XeF4 (I4/m) (at 4 GPa) was studied in rVV10, where its bulk modulus equals 46 GPa.
Within PET-OMat-S (machine-learned potential), As1 Mn2 Rh3 (P-3m1) is found to have a bulk modulus of 162 GPa.
Within rVV10, LiTlO (Pmmn) is found to have a bulk modulus of 33 GPa.
Within MACE-MPA-0 (machine-learned potential), MgScAlHfO6 (R3) is found to have a bulk modulus of 167 GPa.